Calculated properties

According to HSE06, a randomly substituted solid solution of ScV0.25As0.75O4 (I41/amd) has a calculated energy gap of 5.05 eV.